DFT results

| formula | symmetry | case | functional | result |
|---|---|---|---|---|
| ordered Sb₂Se₁.₅Te₁.₅ | P1̄ | neutral Te-on-Sb antisite defect (next to 4 Se and 2 Te), 30-atom cell | DFT (PBEsol) | average nearest-neighbor outward relaxation at the defect site 0.060 Å; maximum host-atom displacement 0.424 Å |
| ordered Hf₀.₅Zr₀.₅S₂ | C2/m | ultrathin sheet, 1 layer | PBE+D3(BJ) | electron affinity 5.24 eV |